gaseous (CF3)2CHOH, name: hexafluoroisopropanol by ωB97M-V//ωB97X-D3(BJ) => contribution of carbon 2p atomic orbitals to the molecular orbital holding the excess electron in the rearranged anion 36 %, contribution of oxygen 2p atomic orbitals to the molecular orbital holding the excess electron in the rearranged anion 33 %, contribution of fluorine 2p atomic orbitals to the molecular orbital holding the excess electron in the rearranged anion 15 %, contribution of hydrogen 1s atomic orbitals to the molecular orbital holding the excess electron in the rearranged anion 11 %, RMS orbital radius r_rms of the additional electron in the rearranged negative ion 1.8 Å